| Compound | Space group | Case | Functional | Result |
|---|---|---|---|---|
| LaIrSb3 | Pbcm, orthorhombic | - | r²SCAN | K0 84 GPa |
| Ti3SnO8 | C2/m, monoclinic | - | B3LYP | clamped-ion dielectric permittivity ε(∞) 3.99; frequency of the lowest Γ-point optical mode 91 cm⁻¹; highest optical phonon frequency for q → 0 including the nonanalytic term 1001 cm⁻¹ |
| Na3WSb3Te2O18 | P321, trigonal | - | r2SCAN+rVV10 | magnetic moment 0.0 μB/atom |
| Mg2TaN3 | C2/c, monoclinic | - | HSEsol | magnetic moment 0.0 μB/atom |
| V2W2O11 | C2/m | - | r2SCAN+U | volume 13 Å³/atom |
| Ac2MnO4 | P4_2/ncm, tetragonal | - | r2SCAN+U | K0 115 GPa |
| ScHf2Ir2PtBiSb2 | Imm2, orthorhombic | - | r²SCAN | shear modulus 67 GPa; modulus of elasticity in tension 173 GPa |
| Nb2Fe4ZnSn | R-3m | - | r²SCAN | ΔHf 0.0 eV per atom |
| SiPOF5 | Cm, monoclinic | - | HSE06+D3 | calculated minimum direct energy gap 7.45 eV; density 2.17 g/cm3; formation energy ΔEcp relative to the most competing phases 64 meV/atom |
| Nb5SiAs2 | I4/mcm, tetragonal | - | r²SCAN | volume 16 Å³/atom |
| Na2NiBeGa4As3 | R3m, rhombohedral | spin-orbit: if heavy | phonons alone in r2SCAN, at 300 K | phonon contribution to the electrical resistivity at 300 K at the r2SCAN level, with any spin-orbit coupling (SOC) correction included 28.24 uOhm cm; electronic mean free path ℓ at T = 300 K from r²SCAN, with any spin–orbit coupling correction included 20.1 nm |
| Sc2ZrN2 | P-3m1 | - | r²SCAN | ρ(300 K) for 8 nm × 8 nm wire from r2SCAN 29.2 uOhm cm |
| Pb7Sb2F20 | Imm2, orthorhombic | - | r2SCAN+rVV10 | ΔHf -2.6 eV per atom |
| Ta2W3Ge2Si8 | I4/mmm, tetragonal | - | r2SCAN+rVV10 | magnetic moment 0.0 μB/atom |
| Ni3In2SbO8 | R-3m | - | r²SCAN | calculated Eg 0.0 eV |
| K5CuO2(O2) | Cc, monoclinic | - | r2SCAN+U | K0 24 GPa |